Computed values

We ran LAK on HgMg4Se4Te [Imm2] (remark: doubtful: it includes the strain energy of another functional's geometry) and found that its E_form is -1.04 eV/atom.
When Pt3S4TeSe [Cm] is calculated with HSE06+D3(BJ) (remark: doubtful: it relaxed to a cell whose proportions differ from the given one's by over 8%), the E_form is -0.48 eV/atom.
When lutetium niobate (LuNbO4) [P2/c] is calculated with DFT-r2SCAN, the E_form is -3.43 eV/atom.
We ran DFT-PBEsol on LaRh2B2O [I4/mmm] and found that its E_form is -1.25 eV/atom.
When Na2AuPO4 [I-42m] is calculated with r2SCAN+D3(BJ)-ATM (remark: doubtful: it includes the strain energy of another functional's geometry), the E_form is -1.82 eV/atom.
When Y2Ir2Zn [Immm] is calculated with OFR2 (remark: doubtful: it includes the strain energy of another functional's geometry), the E_form is -0.81 eV/atom.
We ran WC on Y2CoNiB2N2 [P-4m2] (remark: doubtful: it includes the strain energy of another functional's geometry) and found that its E_form is -1.21 eV/atom.
When ordered Hf0.25Zr0.75GaSb [I4mm] is calculated with DFT-PBEsol, the E_form is -0.48 eV/atom.
We ran PET-OMat-S (machine-learned potential) on Fe8Co2SnGe [I4/mmm] and found that its E_form is 0.06 eV/atom.
We ran DFT-HSE06 on ordered Cd0.25Zn0.75S0.25Te0.75 [R3m] and found that its E_form is -0.64 eV/atom.
When NaIn3P2Te2 [P-4m2] is calculated with DFT-PBEsol, the E_form is -0.34 eV/atom.
We ran DFT (LDA) on ordered Ga0.2Al0.8P [I-4m2] and found that its E_form is -0.56 eV/atom.
When Ga2AlP2As [P3m1] is calculated with r2SCAN+D3(BJ), the E_form is -0.53 eV/atom.
When ordered Cd0.5Hg0.5Se [R3m] is calculated with rVV10, the E_form is -0.13 eV/atom.
When SrCa2In2As4 [C2/m] is calculated with DFT-PBEsol, the E_form is -0.78 eV/atom.
We ran DFT-PBEsol on NaCP [Cc] and found that its E_form is 0.74 eV/atom.
When Cs2GeCl5Br [I4mm] is calculated with PBEsol+D3, the E_form is -1.61 eV/atom.
When LiIrS2 [R-3m] is calculated with DFT-PBEsol, the E_form is -0.74 eV/atom.
We ran DFT-HSE06 on NbHfAl [Imma] and found that its E_form is 0.05 eV/atom.
We ran PET-OMat-S (machine-learned potential) on ordered Sb0.5As2.5Ga2 [R3m] and found that its E_form is -0.17 eV/atom.
When Sr3La2O5Te [P4/mmm] is calculated with DFT-HSE06, the E_form is -2.76 eV/atom.
We ran r2SCAN+rVV10 on MgCdZnS3 [P63mc] and found that its E_form is -1.16 eV/atom.
When K2PtSe2 [Cmc21] is calculated with DFT (LDA) (remark: doubtful: it includes the strain energy of another functional's geometry), the E_form is -0.90 eV/atom.
When CsMg2GaSe4 [I-42m] is calculated with DFT (LDA), the E_form is -0.94 eV/atom.
When zinc tin arsenide (ZnSnAs2) [R3m] is calculated with DFT-HSE06 (remark: doubtful: it includes the strain energy of another functional's geometry), the E_form is -0.22 eV/atom. Measurements on ZnSnAs2 (I-42d) find a formation enthalpy of -58.6 kJ/mol.
When Hf2RuPd [Fm-3m] is calculated with DFT (LDA) (remark: doubtful: it includes the strain energy of another functional's geometry), the E_form is -0.68 eV/atom.
When Mg3ZnTe4 [P-43m] is calculated with DFT-PBEsol, the E_form is -0.70 eV/atom.
We ran PET-MAD-S 1.6+D3(BJ) (machine-learned potential) on Te4AsP3Cl4 [P3m1] (remark: doubtful: it relaxed to a cell whose proportions differ from the given one's by over 8%) and found that its E_form is -0.27 eV/atom.
When TiMoZnAl [Pmmm] is calculated with DFT-PBEsol, the E_form is -0.25 eV/atom.
We ran DFT-PBEsol on KNaPH [P3m1] and found that its E_form is -0.33 eV/atom.
We ran DFT-HSE06 on cesium dibromoiodide (CsIBr2) [R-3m] and found that its E_form is -1.12 eV/atom.
When Ga2Al2PAs3 [Cm] is calculated with DFT (LDA) (remark: doubtful: it includes the strain energy of another functional's geometry), the E_form is -0.41 eV/atom.